Simulation summary

star-C4 adsorbed on Mo(321), star-C4: three bare carbon atoms around a fourth
functional: rev-vdW-DF2
nearest surface Mo distance from adsorbate C: 1.94 Å
r_max(C–C), adsorbate-internal bonds: 1.47 Å

Ru(C5H7O2)(CO)₂ adsorbed on ruthenium (101̄5), acac: acetylacetonate
functional: rev-vdW-DF2
remark: some starts fell apart, so it may be short-lived
r_max(Ru–C), adsorbate-internal bonds: 2.00 Å

m-HfO₂, Br_O, on O bonded to 3 Hf at 2.08 Å on average, magnetization 1 μB per cell at charge 0 and 0 μB per cell at charge -1
functional: r2SCAN + one-dimensional multiphonon theory with HSE06 coupling
remark: one charge would lose its carrier to a band; near or past the s-wave limit, so it only shows fast capture; such values missed their lab check badly, and real capture can be far faster
electron capture cross-section σn at 300 K via direct multiphonon emission, defect charge q = 0 before capture: 3.6e-16 cm²

reactant complex of the gas-phase protolysis Pt(CH3)2(cod) + HCOOH → Pt(HCOO)(CH3)(cod) + CH4, singlet; cod: 1,5-cyclooctadiene
functional: ωB97M-V//ωB97X-D3(BJ)
remark: not checked against measurements
ΔH(298 K) relative to separated reactants: -35.8 kJ mol⁻¹

amorphous InGaZnO4 of low density (5.53 g/cm³), Ga atom (bonded to 4 O; 3.74 Å from the defect) at an O vacancy (charge 0; the missing O was bonded to 1 In, 2 Ga and 1 Zn; nearest metals Zn at 1.5 Å, Ga at 1.7 Å, Ga at 2.3 Å, In at 2.4 Å and Ga at 3.7 Å)
functional: DFT-r2SCAN
remark: such values missed their lab check; a learned potential made the glass
⁷¹Ga quadrupolar coupling constant C_Q: 21.0 MHz
EFG asymmetry parameter η: 0.73

Al3Sc [Pm-3m], Ti migration by the vacancy mechanism, on Al's site, paired with a vacancy of Al
functional: optB86b-vdW on r2SCAN geometries
remark: not checked against measurements
solute–vacancy binding energy (positive = attractive): 0.03 eV

hydroxylated (1̄11) surface of monoclinic ZrO₂, with 4.5 bridging OH groups per nm², reaction O-H* + Ru(EtCp)2 → O-Ru(EtCp)* + EtCpH (Ru(EtCp)2 = bis(ethylcyclopentadienyl)ruthenium) at a full inhibitor layer of acetic acid (bound by AcOH + OH* → C2H3O2* + H2O; 4.5 per nm²), less one molecule per cell,, 1.33 nm² supercell, gas pressure 10 Pa
functional: transition-state theory on optB88-vdW//r2SCAN+rVV10
remark: not checked against measurements; with estimated vibrations
log10 of the site-normalized net reaction rate in s⁻¹ at 150 °C, with competing channels neglected: -21.3
log10 of the site-normalized net reaction rate in s⁻¹ at 250 °C, with competing channels neglected: -17.3
log10 of the site-normalized net reaction rate in s⁻¹ at 350 °C, with competing channels neglected: -14.8

ZnSe [F4̄3m], ISF lying in the (111) plane, ε∥ = −2% (biaxial, in-plane, tension positive)
functional: LDA on r2SCAN geometries
remark: not checked against measurements
fault energy per unit area: 14.9 mJ/m²

the gas-phase reaction ZrCp(OtBu)3 → ZrCp(OH)(OtBu)2 + Me2C=CH2
functional: ωB97M-V//PBE0-D3(BJ)
remark: not checked against measurements
Δ‡H at 298 K (one step): 249.6 kJ mol⁻¹
single-step Gibbs free energy barrier at 298 K and 1 bar: 252 kJ mol⁻¹
single-step Gibbs free energy barrier at 500 K and 1 bar: 254 kJ mol⁻¹
single-step Gibbs free energy barrier at 700 K and 1 bar: 255 kJ mol⁻¹

SiOCH model surface of methylated a-SiO₂ (2.8 Si-CH₃/nm², 1.4 OH/nm²), reaction BuCHCH2 → C6H12(CH3)* (in which the surface's Si-C bond parts, with what it took from the surface in brackets; BuCHCH2 = 1-hexene), 1.45 nm² supercell, gas pressure 10 Pa
functional: transition-state theory on HSE06-D3(BJ)//r2SCAN+rVV10
remark: r2SCAN+rVV10 missed its lab check on sticking probabilities; one patch of a glass that a learned potential made; the slab may have a lower form; with estimated vibrations
log10 of the forward rate constant from the adsorbed state (s⁻¹) at 250 °C: -23.8

wurtzite Al₀.₇₅Sc₀.₂₅N with 16.7% Ga on the cation sublattice, (0001) film, εxx = εyy = +1%, single SQS cell (Al₂₈Sc₁₂Ga₈N₄₈)
functional: r2SCAN+rVV10
remark: not checked against measurements
c-axis longitudinal acoustic velocity with piezoelectric stiffening: 8.66 km/s

bare CoSi2(111), ending in a Si-Co-Si trilayer, I atom (bonded to Si) of intact adsorbed SiH2I2, coverage 0.91 per nm²
functional: PBEsol ΔSCF on r2SCAN+rVV10 geometries
remark: not checked against measurements; at best metastable, as a reacted form is lower
I 3d5/2 BE shift (after adding the work function of the surface without adsorbates, reference: I attached to Si in SiH₂I₂ vapor): -1.12 eV